DFT results

cubic Hg1 Se2 in Pa-3
functional: DFT (LDA)
atomic volume: 24.4 Å3/atom